Calculated properties

We ran LDA on wurtzite-type Al0.67Sc0.33N with lanthanum substituted on 12.5% of the cation sites (fully relaxed, single Al26Sc16La6N48 SQS) (remark: the same calculation in r2SCAN+rVV10 missed its lab check) and found that its ε∞ (E ⊥ c) is 6.16 and its ion-clamped dielectric constant parallel to c is 6.35.
We ran r2SCAN on wurtzite-type Al0.75Sc0.25N containing Si at 6.25% of cation sites and charge-balancing cation vacancies at 2.08% of cation sites ((0001)-oriented film at +1% biaxial strain, single Al32Sc12Si3N48 special quasirandom structure) (remark: the same calculation in r2SCAN+rVV10 missed its lab check) and found that its ε∞ (E ⊥ c) is 4.80 and its ion-clamped dielectric constant parallel to c is 5.01.
We ran PBEsol on wurtzite-type AlN with scandium substituted on 33.3% of the cation sites (fully relaxed, single Al32Sc16N48 SQS) (remark: the same calculation in r2SCAN+rVV10 missed its lab check) and found that its ε∞ (E ⊥ c) is 5.40 and its ion-clamped dielectric constant parallel to c is 5.72.
We ran r2SCAN on wurtzite AlN with Gd on 8.33% of the cation sites ((0001) film at -2% biaxial strain, one quasi-random Al44Gd4N48 cell) (remark: the same calculation in r2SCAN+rVV10 missed its lab check) and found that its ε∞ (E ⊥ c) is 4.48 and its ion-clamped dielectric constant parallel to c is 4.68.
When wurtzite AlN with 16.7% Mg and 16.7% Zr on the cation sublattice ((0001)-oriented film at -3% biaxial strain, single Al32Mg8Zr8N48 special quasirandom structure) is calculated with PBEsol (remark: the same calculation in r2SCAN+rVV10 missed its lab check), the ε∞ (E ⊥ c) is 5.41 and the ion-clamped dielectric constant parallel to c is 5.66.
When wurtzite Al0.67Sc0.33N with In on 4.17% of the cation sites (stress-free, one quasi-random Al30Sc16In2N48 cell) is calculated with HSE06 (remark: the same calculation in r2SCAN+rVV10 missed its lab check), the ε∞ (E ⊥ c) is 4.81 and the ion-clamped dielectric constant parallel to c is 5.04.
When wurtzite-type Al0.67Sc0.33N with indium substituted on 12.5% of the cation sites (fully relaxed, single Al26Sc16In6N48 SQS) is calculated with LDA (remark: the same calculation in r2SCAN+rVV10 missed its lab check), the ε∞ (E ⊥ c) is 5.63 and the ion-clamped dielectric constant parallel to c is 5.96.
We ran r2SCAN+rVV10 on wurtzite-type ZnO with magnesium substituted on 66.7% of the cation sites ((0001)-oriented film at -1% biaxial strain, single Mg32Zn16O48 special quasirandom structure) (remark: this method missed its lab check) and found that its ε∞ (E ⊥ c) is 3.17 and its ion-clamped dielectric constant parallel to c is 3.25.
When w-GaN (no applied stress or strain) is calculated with r2SCAN+rVV10 (remark: this method missed its lab check), the ε∞ (E ⊥ c) is 5.38 and the ion-clamped dielectric constant parallel to c is 5.54.
When wurtzite ZnO with 4.17% Li and 4.17% B on the cation sublattice (fully relaxed, single Zn44Li2B2O48 SQS) is calculated with LDA (remark: the same calculation in r2SCAN+rVV10 missed its lab check), the ε∞ (E ⊥ c) is 4.75 and the ion-clamped dielectric constant parallel to c is 4.81.
We ran HSE06 on wurtzite Al0.83Sc0.17N with La on 2.08% of the cation sites (stress-free, one quasi-random Al39Sc8LaN48 cell) (remark: the same calculation in r2SCAN+rVV10 missed its lab check) and found that its ε∞ (E ⊥ c) is 4.56 and its ion-clamped dielectric constant parallel to c is 4.72.
When wurtzite AlN with 33.3% Mg and 16.7% V on the cation sublattice (fully relaxed, single Al24Mg16V8N48 SQS) is calculated with LDA (remark: the same calculation in r2SCAN+rVV10 missed its lab check; the gap is narrow, which makes responses unsure), the ε∞ (E ⊥ c) is 6.47 and the ion-clamped dielectric constant parallel to c is 7.11.
When wurtzite-type Ga0.75Sc0.25N with lutetium substituted on 4.17% of the cation sites (fully relaxed, single Ga34Sc12Lu2N48 SQS) is calculated with r2SCAN+rVV10 (remark: this method missed its lab check), the ε∞ (E ⊥ c) is 5.73 and the ion-clamped dielectric constant parallel to c is 5.86.
We ran PBEsol on wurtzite-type GaN with gadolinium substituted on 33.3% of the cation sites ((0001)-oriented film at -3% biaxial strain, single Ga32Gd16N48 special quasirandom structure) (remark: the same calculation in r2SCAN+rVV10 missed its lab check) and found that its ε∞ (E ⊥ c) is 6.82 and its ion-clamped dielectric constant parallel to c is 6.92.
We ran HSE06 on wurtzite AlN with 12.5% Ca and 12.5% Sn on the cation sublattice (fully relaxed, single Al36Ca6Sn6N48 SQS) (remark: the same calculation in r2SCAN+rVV10 missed its lab check) and found that its ε∞ (E ⊥ c) is 4.57 and its ion-clamped dielectric constant parallel to c is 4.72.
When wurtzite-type Al0.75Sc0.25N with yttrium substituted on 16.7% of the cation sites (fully relaxed, single Al28Sc12Y8N48 SQS) is calculated with PBEsol (remark: the same calculation in r2SCAN+rVV10 missed its lab check), the ε∞ (E ⊥ c) is 5.72 and the ion-clamped dielectric constant parallel to c is 5.97.
We ran PBEsol on wurtzite GaN with 8.33% Be and 8.33% Si on the cation sublattice (fully relaxed, single Ga40Be4Si4N48 SQS) (remark: the same calculation in r2SCAN+rVV10 missed its lab check) and found that its ε∞ (E ⊥ c) is 5.66 and its ion-clamped dielectric constant parallel to c is 5.87.
We ran r2SCAN on wurtzite-type AlN containing Hf at 12.5% of cation sites and charge-balancing cation vacancies at 4.17% of cation sites (fully relaxed, single Al40Hf6N48 SQS) (remark: the same calculation in r2SCAN+rVV10 missed its lab check) and found that its ε∞ (E ⊥ c) is 4.57 and its ion-clamped dielectric constant parallel to c is 4.78.
When wurtzite AlN (stress-free) is calculated with r2SCAN+rVV10 (remark: this method missed its lab check), the ε∞ (E ⊥ c) is 4.19 and the ion-clamped dielectric constant parallel to c is 4.38.
We ran HSE06 on wurtzite AlN with 4.17% Li and 4.17% P on the cation sublattice (fully relaxed, single Al44Li2P2N48 SQS) (remark: the same calculation in r2SCAN+rVV10 missed its lab check) and found that its ε∞ (E ⊥ c) is 4.15 and its ion-clamped dielectric constant parallel to c is 4.32.
We ran LDA on wurtzite GaN with Mg on 12.5% of the cation sites and compensating vacancies on 4.17% of the N sites (stress-free, one quasi-random Ga42Mg6N46 cell) (remark: the same calculation in r2SCAN+rVV10 missed its lab check; the gap is narrow, which makes responses unsure) and found that its ε∞ (E ⊥ c) is 6.43 and its ion-clamped dielectric constant parallel to c is 6.50.
When wurtzite-type AlN with chromium substituted on 33.3% of the cation sites (fully relaxed, single Al32Cr16N48 SQS) is calculated with HSE06 (remark: the same calculation in r2SCAN+rVV10 missed its lab check; the cell is held, and may deform if free), the ε∞ (E ⊥ c) is 8.62 and the ion-clamped dielectric constant parallel to c is 6.39.
When wurtzite GaN with Lu on 16.7% of the cation sites ((0001) film at -2% biaxial strain, one quasi-random Ga40Lu8N48 cell) is calculated with PBEsol (remark: the same calculation in r2SCAN+rVV10 missed its lab check), the ε∞ (E ⊥ c) is 6.04 and the ion-clamped dielectric constant parallel to c is 6.29.
When wurtzite-type AlN with yttrium substituted on 8.33% of the cation sites (fully relaxed, single Al44Y4N48 SQS) is calculated with PBEsol (remark: the same calculation in r2SCAN+rVV10 missed its lab check), the ε∞ (E ⊥ c) is 4.85 and the ion-clamped dielectric constant parallel to c is 5.05.